First-principles data

With Boltzmann equation in r2SCAN, we obtain for beta-NaFeO2-type ZnGeN2 (temperature: 300, grain: 20) an orientation-averaged phonon thermal conductivity at room temperature from r²SCAN Boltzmann transport calculations of 64.44 W m-1 K-1, a lattice contribution to the thermal conductivity along the least conducting axis at room temperature, calculated by solving the BTE with the r²SCAN functional of 62.39 W m-1 K-1, a ratio of maximum to minimum directional lattice thermal conductivity at room temperature from the Boltzmann transport equation with the r2SCAN functional of 1.09, a mean relative spectral width of the phonon modes at room temperature from Boltzmann transport theory at the r²SCAN level of 0.72 %, a fraction of the phonon thermal conductivity carried by interband tunneling at room temperature (r2SCAN BTE) of 0.31 % and a r2SCAN orientationally averaged lattice thermal conductivity κ_lat for 20 nm grains at room temperature of 6.8 W m-1 K-1.
With r2SCAN, we obtain for Mg30CdZnO32 (P4/mmm) a formation energy from the elements of -2.86 eV atom⁻¹.
Calculations on Cs2Sr2SbAsO6 (P3) with r2SCAN yield a D_calc of 4.65 g/cm3, an energy relative to competing phases of -10 meV/atom and an atomisation energy per atom of 4.47 eV atom⁻¹.
Calculations on ZnGa2SiN4 (I-42m) (temperature: 300) with r2SCAN+rVV10 yield a c-axis lattice thermal conductivity at room temperature from the Boltzmann transport equation with r2SCAN of 78.55 W m-1 K-1 and an increase in lattice thermal conductivity on isotopic purification at room temperature (dispersion-corrected r2SCAN) of 8.3 %.
With a learned potential, on a structure that the potential relaxed and DFT didn't, we obtain for Hg3Ga2S2Cl4 (C2/m) a V_MLIP (MLIP-relaxed geometry, not DFT-relaxed) of 25.23 Å³/atom, a formation energy from a machine-learning potential on its own relaxed structure without DFT relaxation of -0.881 eV atom⁻¹ and a ML-potential decomposition energy (negative if stable, structure relaxed by the potential and not by DFT) of -15 meV/atom.
With HSE06, we obtain for Sr3PbHf4Ge4O20 (P2) (temperature: 300) a directionally averaged lattice thermal conductivity κ_L of the isotopically pure crystal at room temperature from the HSE06 phonon BTE of 1.55 W m-1 K-1, a HSE06-BTE ratio of four-phonon to total scattering for heat-conducting modes at room temperature of 13.5 % and a phonon mean free path at 50% cumulative lattice thermal conductivity at room temperature (BTE, HSE06) of 3.7 nm.
With r2SCAN, we obtain for Mo4Ge3Si (R3) a modulus of rigidity of 118 GPa and a modulus of elasticity of 297 GPa.
With HSE06, we obtain for TaSb3O8 (P-1) a computed energy band gap of 3.49 eV.
With r2SCAN+U, we obtain for LaCu2O4 (C2/c) a mean atomic volume of 12.1 Å³/atom.
Calculations on Sc2S3 (Fddd) with r2SCAN yield a largest principal value of the r2SCAN BTE lattice thermal conductivity tensor at room temperature of 5.33 W m-1 K-1.
Calculations on HgAs2 (P4_32_12) with r2SCAN's bands fitted to HSE06's (with spin-orbit coupling) yield an E_g used (HSE06+SOC) of 0.91 eV.
Calculations on Lu4Zr3O12 (P-1) with r2SCAN yield a fraction of the positive contribution to thermal expansion canceled by modes with negative Grüneisen parameters at room temperature (r2SCAN) of 7 % and a direction-averaged CLTE at room temperature (full QHA with r2SCAN) of 6.3 ×10⁻⁶ K⁻¹.
Calculations on Li5CuO3 (Imm2) with r2SCAN+U yield a D_calc of 3.16 g/cm3 and an energy relative to competing phases of 105 meV/atom.
Calculations on LiCa7Lu2BiS4F16 (I4mm) with HSE06 yield a computed energy band gap of 0.85 eV.
With r2SCAN, we obtain for La3BiThO4Te (P4mm) (temperature: 300) a c-axis lattice thermal conductivity at room temperature from the Boltzmann transport equation with r2SCAN of 2.44 W m-1 K-1.
Calculations on Au5Sn (R32) with isotropic Eliashberg theory in r2SCAN yield an isotropic Eliashberg T_c (r2SCAN) of 0.8 K. Experiment gives it a superconducting temperature of 1.1 K.